First-principles data

rVV10 gives MgThI<sub>6</sub> (P-31m) a calculated band-gap energy of 2.41 eV.

MS2 predicts that Au<sub>2</sub>InZn<sub>3</sub> (P-4m2) (lattice parameters set to Au<sub>2</sub>InAl<sub>3</sub> values) has a mean density of states in a window of roughly ±0.2 eV centred on E<sub>F</sub> of 0.335 states/eV per atom.

r2SCAN meta-GGA predicts that LiThNS (R-3m) has a volumetric mass density of 6.608 g/cm^3, an average nearest-neighbor distance of 2.412 Å, an a-axis length of 4.023 Å, a c lattice constant of 30.67 Å and a mean S-site bond distance (CN = 4) of 2.456 Å.

DFT-LDA gives W3Ag (Cmmm) a volume of 15.5 Å³/atom.

revPBE0 gives SrZrAs<sub>2</sub>O<sub>8</sub> (C2/m) (at 4 GPa) a calculated band-gap energy of 6.36 eV.

r2SCAN meta-GGA predicts that Mg<sub>2</sub>GaBiO<sub>6</sub> (R3) has a m<sub>e</sub>* of 0.36 mₑ.

r2SCAN meta-GGA gives zinc blende GaAs ([111] axis strained uniaxially by +3.6%) a strain energy of 12.39 meV/atom and a longitudinal stress in uniaxial tension (+) or compression (−) of 4.833 GPa.

DFT-LDA predicts that Sc<sub>2</sub>IrSn (P4/mmm) (remark: doubtful) has a Fermi-surface average of v<sub>F</sub> of 3.690 10⁵ m/s.

DFT-LDA predicts that RuPdGaAl (F-43m) has a volume of 13.3 Å³/atom.

PET-OMat-S (machine-learned potential) gives VMoGe<sub>4</sub> (C2/m) a bulk modulus of 144 GPa.

DFT (PBEsol) gives BeZn<sub>5</sub>SSe<sub>5</sub> (Pm) a lowest optical phonon frequency at Γ (imaginary shown as negative) of 49.41 cm^-1, an average ε<sub>∞</sub> of 6.959 and a polarization-averaged long-wavelength refractive index of 2.638.

DFT-LDA gives Pb<sub>2</sub>TiF<sub>8</sub> (C2/m) an E<sub>form</sub> of -3.25 eV/atom.

r2SCAN meta-GGA predicts that Pd<sub>8</sub>Te (I4/mmm) ([001] axis strained uniaxially by +1%) has an a-axis length of 8.283 Å, a c lattice constant of 4.092 Å, a volumetric mass density of 11.58 g/cm^3, an average nearest-neighbor distance of 2.747 Å, a shortest Pd–neighbor distance in the first coordination shell of 2.745 Å and a maximum first-shell bond length around palladium of 2.844 Å.

r2SCAN meta-GGA predicts that Ba2Sr2CuPdO4Se2 (I-4m2) has a mean density of states in a window of roughly ±0.4 eV centred on E<sub>F</sub> of 0.409 states/eV per atom and an ω<sub>max</sub>(Γ) of the simulation cell of 528.8 cm^-1.

DFT (PBEsol) gives HfCdZn (P4/nmm) a bulk resistivity at room temperature of 26.5 μΩ-cm.

PET-OMat-S (machine-learned potential) gives Pb<sub>6</sub>SSe<sub>5</sub> (C2/m) a G<sub>H</sub> of 22.93 GPa, a VRH Young's modulus of 58.77 GPa, a polycrystalline Poisson's ratio ν (Hill average) of 0.282, a longitudinal sound velocity v<sub>l</sub> (polycrystalline) of 3.104 km s⁻¹, a speed of sound (shear waves, polycrystal) of 1.712 km s⁻¹ and a Debye temperature from elastic wave velocities of 183.7 K.